{"compound": "MoTiAs₄", "space_group": "Cm", "method": "r2SCAN", "formation energy [eV per atom]": -0.5}
{"compound": "HgAt₃", "space_group": "C2", "method": "r2SCAN+rVV10", "formation energy [eV per atom]": -0.1}
{"compound": "YBa₃B₂₄", "space_group": "P4/mmm", "method": "r2SCAN", "formation energy [eV per atom]": -0.5}
{"compound": "Ag3ZnAl3", "space_group": "R3m", "method": "r2SCAN", "formation energy [eV per atom]": 0.0}
{"compound": "InAuBaGe₂", "space_group": "I4mm", "method": "r2SCAN", "formation energy [eV per atom]": -0.5}
{"compound": "Mn₂PuCeAs₂O₂", "space_group": "P4mm", "method": "r2SCAN", "formation energy [eV per atom]": -2.0}
{"compound": "strontium cobaltite", "space_group": "Cmc2₁", "method": "r2SCAN+U", "formation energy [eV per atom]": -1.9}
{"compound": "YTaPt6", "space_group": "P4/mmm", "method": "r2SCAN", "formation energy [eV per atom]": -0.9}
{"compound": "FePm₂LiO₆", "space_group": "R-3", "method": "r2SCAN+U", "formation energy [eV per atom]": -2.7}
{"compound": "Mn₂CdRb₃Cl₉", "space_group": "P-3m1", "method": "r2SCAN+U+rVV10", "formation energy [eV per atom]": -1.9}
{"compound": "Cr₂Sr₂O₇", "space_group": "P-1", "method": "r2SCAN+U", "formation energy [eV per atom]": -2.5}
{"compound": "BaB₂S₄", "space_group": "P2₁/c", "method": "r2SCAN", "formation energy [eV per atom]": -1.1}